{"formula": "lithium fluoride (LiF)", "sg": "Fm-3m", "case": "(210)-oriented surface, slab thickness 16.1 Å, cut between planes spaced 0.89 Å, both surfaces terminated by Li and F together, 3.99 Å × 8.92 Å reconstructed cell, Li site 1.71 Å beneath the outermost atom", "xc": "r2SCAN meta-GGA", "net Bader charge [e]": 0.91, "d_min(Li-F) [Å]": 1.918}